Calculated properties

## ordered Hf0.5Zr0.5S2 (P4/nbm)
PBEsol results
remark: without LO-TO splitting
top zone-centre optical mode: 385 1/cm

## Al2AsSb (P-4m2)
PBE results
remark: without LO-TO splitting
top zone-centre optical mode: 348 1/cm

## Zn3CdMg2Se6 (P3m1)
MACE-MPA-0 (machine-learned potential) results
remark: without LO-TO splitting
top zone-centre optical mode: 294 1/cm

## CaCdO2 (P4/mmm), +2.4% biaxial strain in the (001) plane
PBE results
remark: without LO-TO splitting
top zone-centre optical mode: 399 1/cm